Calculated properties

Crystal  System  Method  Remark  Ground-state Bader charge of Hf [e]  Q<sub>Bader</sub> of Hf (final state, incl. core-hole charge) [e]  Range (max − min) of Hf 4f7/2 shifts over like atoms in the initial-state approximation [eV]
bare (001) surface of monoclinic HfO<sub>2</sub>  surface Hf atom (bonded to 5 O, and to Cl of the adsorbate; 0.8 Å below the adsorbate-free surface's top heavy atom; Hf-O 1.93 to 2.33 Å, Hf-adsorbate Cl 2.77 Å; one of 2 alike) beside reacted BCl3 (split into BCl2 (on Hf and O) and Cl (on Hf)), coverage 0.95 per nm²  r2SCAN on r2SCAN+rVV10 geometries  the surface is metastable, as it has a lower form; other products may be lower  2.56  2.69  0.11